Simulation summary

We ran r²SCAN on HSE06 geometries on a hafnium–oxygen defect pair (HfAl–ON) in wurtzite AlN (spin-1/2 center with charge +1 and roughly C1 symmetry) and found that its integrated spin density summed over all Al sites is 0.32 electrons, its integrated spin density summed over all Hf sites is 0.34 electrons, its integrated spin density summed over all N sites is 0.25 electrons and its integrated spin density summed over all O sites is 0.09 electrons.